Calculations on interstitial F in amorphous InGaZnO4 (cooled at 270 K/ps) (charge -1, as a fluoride ion, with F bonded to Zn at 2.21 Å, In at 2.21 Å, In at 2.28 Å) with r2SCAN (remark: a learned potential made the glass) yield a highest harmonic wavenumber of the defect's atoms, with the host held of 362 cm-1 and a Bader charge of that F of -0.81 e.